Calculated properties

[MS2] VGaF6 in R-3, +2.25% biaxial strain in the (0001) plane, other dimensions held: total magnetic moment per atom = 0.25 μB per atom